DFT results

PET-OMAD-S (machine-learned potential) run on Y3ScIn2N6 (yttrium scandium indium nitride) (Pmmm), +1% biaxial strain in the (001) plane finished: mean atomic volume = 13.5 Å3/atom